Computed values

Ge4 Pb7 Si1 (P3m1, No. 156) by OFR2 => N(E) within ~0.4 eV of E_F 0.361 states/eV per atom
Mo1 Ta1 W6 (Cmmm, No. 65) by r²SCAN-L => N(E) within ~0.2 eV of E_F 0.413 states/eV per atom